Computed values

Compound; Space group; Method; Distance to the next valence band [eV]
Na2Al2ZrS6; C2/m; r²SCAN; 0.05
LaYS2F2; P4mm; r²SCAN; 0.00
HfS2; P21/m; r²SCAN; 0.45
BaHg(SeO3)2; R-3; r²SCAN; 0.20
CsSnI2Br perovskite; P4/mmm; r2SCAN+rVV10; 2.26
C18H15NO3; P-1; r2SCAN+rVV10; 0.05
InSbO4; P21/c; r²SCAN; 0.00
SrCl2·6H2O; P321; r2SCAN+rVV10; 0.00
8-manganese tetraphosphide; C2/c; r²SCAN; 0.00
K2C2O4·H2O; C2/c; r²SCAN; 0.00
Rb3Ho2TmTe6; C2/m; r2SCAN+rVV10; 0.00
KBa2AcF8; I-4m2; r²SCAN; 0.00
rubidium bromate; R3m; r²SCAN; 0.15
n = 2 Ruddlesden–Popper Sr3Ti2O7; -; r²SCAN; 0.00
Ba3WP4; Pbca; r2SCAN+rVV10; 0.00
Cs2LiP; Cmcm; r2SCAN+rVV10; 0.04